Computed values

Formula  Space group  Theory  Bulk modulus B [GPa]
NiPdSi  P4/nmm  vdW-DF2  136